DFT results

Within r2SCAN+U+rVV10, monoclinic GaV$_3$O$_9$ (No. 15) is found to have a formation energy of -2.2 eV atom⁻¹.
Within r²SCAN, tetragonal KNb$_4$O$_5$F (No. 123) is found to have a formation energy of -2.5 eV atom⁻¹.
Within r2SCAN+U, melilite Sr$_2$CoSi$_2$O$_7$ is found to have a formation energy of -3.0 eV atom⁻¹.
Cu3SiO4 (C2) was studied in r2SCANh, where its formation energy equals -1.4 eV atom⁻¹.
Within r2SCAN+U, cubic BiCu$_6$O$_8$Br (No. 225) is found to have a formation energy of -0.9 eV atom⁻¹.
orthorhombic NbFeAl (No. 38) was studied in r²SCAN, where its formation energy equals -0.3 eV atom⁻¹.
cubic MgZnSn (No. 216) was studied in r²SCAN, where its formation energy equals -0.1 eV atom⁻¹.
tetragonal MnAu$_2$ (No. 139) was studied in r²SCAN, where its formation energy equals -0.3 eV atom⁻¹.
Within r2SCAN+U, KFeP2O7 (P21/c) is found to have a formation energy of -2.4 eV atom⁻¹.
Within r²SCAN, PrCoSi (P4/nmm) is found to have a formation energy of -0.6 eV atom⁻¹.
V2O3(SeO4)2 (C2/c) was studied in r2SCAN+rVV10, where its formation energy equals -1.5 eV atom⁻¹.
tetragonal CuCdAlTe$_3$ (No. 122) was studied in r²SCAN, where its formation energy equals -0.5 eV atom⁻¹.
Within r²SCAN, monoclinic CsBaPO$_4$ (No. 11) is found to have a formation energy of -2.8 eV atom⁻¹.
hexagonal La$_2$In (No. 194) (spin polarisation off) was studied in r²SCAN, where its formation energy equals -0.5 eV atom⁻¹.
orthorhombic In$_5$As$_3$S$_3$ (No. 25) was studied in r2SCAN+rVV10, where its formation energy equals -0.5 eV atom⁻¹.
monoclinic Ge$_2$V$_2$O$_7$ (No. 15) was studied in r2SCAN+U, where its formation energy equals -2.1 eV atom⁻¹.
SnPd$_{2}$Pa (Fm$\bar{3}$m) was studied in r²SCAN, where its formation energy equals -0.6 eV atom⁻¹.
trigonal Zn$_3$MnS$_4$ (No. 156) was studied in HSEsol, where its formation energy equals -1.0 eV atom⁻¹.
Within r2SCAN+rVV10, trigonal TmCoCl (No. 164) is found to have a formation energy of -1.3 eV atom⁻¹.
Within r²SCAN, half-Heusler LiMgSb (No. 216) is found to have a formation energy of -0.5 eV atom⁻¹.
Within r2SCAN+U, monoclinic Fe$_2$O(SO$_4$)$_2$ (No. 12) is found to have a formation energy of -1.6 eV atom⁻¹.
Ga4SnSb2Te (I-4) was studied in r2SCAN+rVV10, where its formation energy equals -0.2 eV atom⁻¹.
Within r²SCAN, orthorhombic Sc$_2$SbO (No. 59) is found to have a formation energy of -2.2 eV atom⁻¹.
SmVSb3 (Pbcm) was studied in PBEsol, where its formation energy equals -0.6 eV atom⁻¹.
Within r²SCAN, tetragonal La$_4$In (No. 87) is found to have a formation energy of -0.3 eV atom⁻¹.
Within r²SCAN, tetragonal SrMg$_2$H$_6$ (No. 123) is found to have a formation energy of -0.4 eV atom⁻¹.
Within r²SCAN, Suzuki-type Li$_6$MgBr$_8$ is found to have a formation energy of -1.7 eV atom⁻¹.
orthorhombic iron disilicide was studied in r²SCAN, where its formation energy equals -0.3 eV atom⁻¹. As measured, it has a formation enthalpy of -18.6 kcal/mol (298 K).
orthorhombic TaMoO$_4$ (No. 65) was studied in r²SCAN, where its formation energy equals -2.5 eV atom⁻¹.
Within r2SCAN+rVV10, rhombohedral AlGeTe$_3$ (No. 148) is found to have a formation energy of -0.3 eV atom⁻¹.
Within r²SCAN, tetragonal Fe$_2$Ni$_3$ (No. 139) is found to have a formation energy of -0.1 eV atom⁻¹.
Within r2SCAN+rVV10, Ge2Se3 (R-3m) is found to have a formation energy of -0.2 eV atom⁻¹.